We ran transition-state theory with Eckart tunneling on PW6B95-D3(BJ)//ωB97X-D3(BJ) on the homogeneous gas-phase protolytic reaction between Sn(CH3O)3Cl and CH3OH producing Sn(CH3O)4 and HCl (remark: the same calculation in ωB97M-V missed its lab check on rates) and found that its log10 of the rate constant in cm³ molecule⁻¹ s⁻¹ (100 °C, high-pressure limit) is -21.0, its log10 of the rate constant in cm³ molecule⁻¹ s⁻¹ (200 °C, high-pressure limit) is -19.6, its log10 of the rate constant in cm³ molecule⁻¹ s⁻¹ (300 °C, high-pressure limit) is -18.7 and its log10 of the rate constant in cm³ molecule⁻¹ s⁻¹ (400 °C, high-pressure limit) is -18.0.

We ran transition-state theory with Eckart tunneling on PBE0-D3(BJ)//ωB97X-D3(BJ) on the insertion AlF3(g) + GeH2(g) → Al(GeH2F)F2(g) (remark: the same calculation in ωB97M-V missed its lab check on rates; overstated, as the saddle lies below the reactants; may be far slower at low pressure) and found that its log10 of the rate constant in cm³ molecule⁻¹ s⁻¹ (100 °C, high-pressure limit) is -9.5, its log10 of the rate constant in cm³ molecule⁻¹ s⁻¹ (200 °C, high-pressure limit) is -9.4, its log10 of the rate constant in cm³ molecule⁻¹ s⁻¹ (300 °C, high-pressure limit) is -9.4 and its log10 of the rate constant in cm³ molecule⁻¹ s⁻¹ (400 °C, high-pressure limit) is -9.4.

We ran transition-state theory with Eckart tunneling on CCSD(T)//ωB97X-D3(BJ) on the insertion VOCl3(g) + SiCl2(g) → VO(SiCl3)Cl2(g) (remark: the same calculation in ωB97M-V missed its lab check on rates; part of the path wasn't followed, so the barrier may be higher; overstated, as the saddle lies below the reactants; may be far slower at low pressure; its basis overbinds saddles with such heavy atoms, so the barrier is probably too low) and found that its log10 of the rate constant in cm³ molecule⁻¹ s⁻¹ (100 °C, high-pressure limit) is -15.3, its log10 of the rate constant in cm³ molecule⁻¹ s⁻¹ (200 °C, high-pressure limit) is -15.2, its log10 of the rate constant in cm³ molecule⁻¹ s⁻¹ (300 °C, high-pressure limit) is -15.1 and its log10 of the rate constant in cm³ molecule⁻¹ s⁻¹ (400 °C, high-pressure limit) is -15.0.

When the gas-phase ligand-exchange reaction In(CH3)3 + SiCl(CH3)3 → In(CH3)2Cl + Si(CH3)4 is calculated with transition-state theory with Eckart tunneling on PBE0-D3(BJ)//ωB97X-D3(BJ) (remark: not checked against measurements), the log10 of the rate constant in cm³ molecule⁻¹ s⁻¹ (100 °C, high-pressure limit) is -33.6, the log10 of the rate constant in cm³ molecule⁻¹ s⁻¹ (200 °C, high-pressure limit) is -29.8, the log10 of the rate constant in cm³ molecule⁻¹ s⁻¹ (300 °C, high-pressure limit) is -27.4 and the log10 of the rate constant in cm³ molecule⁻¹ s⁻¹ (400 °C, high-pressure limit) is -25.6.

We ran transition-state theory with Eckart tunneling on PBE0-D3(BJ)//ωB97X-D3(BJ) on the reaction CpIn(g) + CH3OH(g) → In(CH3O)(g) + C5H6(g) (remark: the same calculation in ωB97M-V missed its lab check on rates) and found that its log10 of the rate constant in cm³ molecule⁻¹ s⁻¹ (100 °C, high-pressure limit) is -20.6, its log10 of the rate constant in cm³ molecule⁻¹ s⁻¹ (200 °C, high-pressure limit) is -19.1, its log10 of the rate constant in cm³ molecule⁻¹ s⁻¹ (300 °C, high-pressure limit) is -18.1 and its log10 of the rate constant in cm³ molecule⁻¹ s⁻¹ (400 °C, high-pressure limit) is -17.4.

When the gas-phase protolysis AlF3 + HBr → AlBrF2 + HF is calculated with transition-state theory with Eckart tunneling on PBE0-D3(BJ)//ωB97X-D3(BJ) (remark: the same calculation in ωB97M-V missed its lab check on rates; overstated, as the saddle lies below the reactants), the log10 of the rate constant in cm³ molecule⁻¹ s⁻¹ (100 °C, high-pressure limit) is -11.6, the log10 of the rate constant in cm³ molecule⁻¹ s⁻¹ (200 °C, high-pressure limit) is -11.0, the log10 of the rate constant in cm³ molecule⁻¹ s⁻¹ (300 °C, high-pressure limit) is -10.7 and the log10 of the rate constant in cm³ molecule⁻¹ s⁻¹ (400 °C, high-pressure limit) is -10.7.

We ran transition-state theory with Eckart tunneling on PW6B95-D3(BJ)//ωB97X-D3(BJ) on the gas-phase ligand-exchange reaction InCl3 + GeH4 → InHCl2 + GeH3Cl (remark: not checked against measurements) and found that its log10 of the rate constant in cm³ molecule⁻¹ s⁻¹ (100 °C, high-pressure limit) is -24.2, its log10 of the rate constant in cm³ molecule⁻¹ s⁻¹ (200 °C, high-pressure limit) is -21.7, its log10 of the rate constant in cm³ molecule⁻¹ s⁻¹ (300 °C, high-pressure limit) is -20.1 and its log10 of the rate constant in cm³ molecule⁻¹ s⁻¹ (400 °C, high-pressure limit) is -19.0.

We ran transition-state theory with Eckart tunneling on PBE0-D3(BJ)//ωB97X-D3(BJ) on the gas-phase ligand-exchange reaction W(CH3)3Cl3 + Al(CH3)3 → W(CH3)4Cl2 + Al(CH3)2Cl (remark: not checked against measurements; overstated, as the saddle lies below the reactants) and found that its log10 of the rate constant in cm³ molecule⁻¹ s⁻¹ (100 °C, high-pressure limit) is -12.1, its log10 of the rate constant in cm³ molecule⁻¹ s⁻¹ (200 °C, high-pressure limit) is -13.0, its log10 of the rate constant in cm³ molecule⁻¹ s⁻¹ (300 °C, high-pressure limit) is -13.5 and its log10 of the rate constant in cm³ molecule⁻¹ s⁻¹ (400 °C, high-pressure limit) is -13.8.

When the gas-phase ligand exchange Sn(N(CH3)2)4 + SiH2Cl2 → Sn(N(CH3)2)3Cl + SiH2ClN(CH3)2 is calculated with transition-state theory with Eckart tunneling on r2SCAN-D4//ωB97X-D3(BJ) (remark: not checked against measurements; part of the path wasn't followed, so the barrier may be higher; a lower saddle may exist; overstated, as the saddle lies below the reactants), the log10 of the rate constant in cm³ molecule⁻¹ s⁻¹ (100 °C, high-pressure limit) is -15.7, the log10 of the rate constant in cm³ molecule⁻¹ s⁻¹ (200 °C, high-pressure limit) is -15.7, the log10 of the rate constant in cm³ molecule⁻¹ s⁻¹ (300 °C, high-pressure limit) is -15.7 and the log10 of the rate constant in cm³ molecule⁻¹ s⁻¹ (400 °C, high-pressure limit) is -15.6.

When the gas-phase ligand-exchange reaction BCl2CH3 + Al(CH3)3 → BCl(CH3)2 + Al(CH3)2Cl is calculated with transition-state theory with Eckart tunneling on CCSD(T)//ωB97X-D3(BJ) (remark: not checked against measurements; overstated, as the saddle lies below the reactants), the log10 of the rate constant in cm³ molecule⁻¹ s⁻¹ (100 °C, high-pressure limit) is -15.2, the log10 of the rate constant in cm³ molecule⁻¹ s⁻¹ (200 °C, high-pressure limit) is -15.1, the log10 of the rate constant in cm³ molecule⁻¹ s⁻¹ (300 °C, high-pressure limit) is -15.0 and the log10 of the rate constant in cm³ molecule⁻¹ s⁻¹ (400 °C, high-pressure limit) is -14.9.

When the gas-phase insertion MoCp2Cl2 + SiF2 → Mo(SiClF2)Cp2Cl is calculated with transition-state theory with Eckart tunneling on r2SCAN-D4//ωB97X-D3(BJ) (remark: the same calculation in ωB97M-V missed its lab check on rates; spin-contaminated; may be far slower at low pressure), the log10 of the rate constant in cm³ molecule⁻¹ s⁻¹ (100 °C, high-pressure limit) is -16.8, the log10 of the rate constant in cm³ molecule⁻¹ s⁻¹ (200 °C, high-pressure limit) is -16.6, the log10 of the rate constant in cm³ molecule⁻¹ s⁻¹ (300 °C, high-pressure limit) is -16.5 and the log10 of the rate constant in cm³ molecule⁻¹ s⁻¹ (400 °C, high-pressure limit) is -16.3.

When the gas-phase ligand-exchange reaction MoBr4 + SiH2I2 → MoBr3I + SiH2BrI is calculated with transition-state theory with Eckart tunneling on PW6B95-D3(BJ)//ωB97X-D3(BJ) (remark: not checked against measurements), the log10 of the rate constant in cm³ molecule⁻¹ s⁻¹ (100 °C, high-pressure limit) is -23.2, the log10 of the rate constant in cm³ molecule⁻¹ s⁻¹ (200 °C, high-pressure limit) is -21.5, the log10 of the rate constant in cm³ molecule⁻¹ s⁻¹ (300 °C, high-pressure limit) is -20.3 and the log10 of the rate constant in cm³ molecule⁻¹ s⁻¹ (400 °C, high-pressure limit) is -19.5.